According to WC, rhombohedral C3Si5 in R3m, rhombohedral has a calculated band gap of 0.00 eV.